WPtRh (P4/nmm), on the lattice of WPtCu by DFT-LDA -> theoretical band gap E_g 0.00 eV
SrLaAuSTe2 (Cmcm), +1.6% biaxial strain in the (001) plane, other dimensions held by r2SCAN meta-GGA -> theoretical band gap E_g 1.08 eV
GeSb2Se4 (R-3m) by rVV10 (remark: doubtful: the gap is so narrow that the bands may be crossed or inverted) -> theoretical band gap E_g 0.04 eV
W3MoS3Se5 (P3m1), +2% biaxial strain in the (0001) plane, other dimensions held by MS2 -> theoretical band gap E_g 0.31 eV
As3 I4 P1 Te4 (P3m1), +2.4% uniaxial deformation along [1-100] by HSE06+D3(BJ) -> theoretical band gap E_g 1.28 eV
LaMgZn2Al2 intermetallic (P-3m1) by HSE06 hybrid DFT -> theoretical band gap E_g 0.00 eV
O1 P2 (Pnma) by DFT-LDA -> theoretical band gap E_g 0.00 eV
HfGeO4 (I41/amd), on the lattice of HfSiO4 by B1WC -> theoretical band gap E_g 6.66 eV
2H-WSe2 (P63/mmc) by r2SCAN+rVV10 -> theoretical band gap E_g 1.12 eV [expt.: band gap = 1.2 eV (2H, bulk, indirect)]
ordered Ag2Te0.5Se0.5 (P4mm) by HSEsol -> theoretical band gap E_g 1.69 eV
B4 P3 Sb1 (Amm2), uniaxially strained by +1.5% along [100], zero transverse strain by TASK -> theoretical band gap E_g 0.76 eV
lanthanum tin nitride LaSnN (P4/nmm), in the LaSnO lattice by HSE06 hybrid DFT -> theoretical band gap E_g 0.00 eV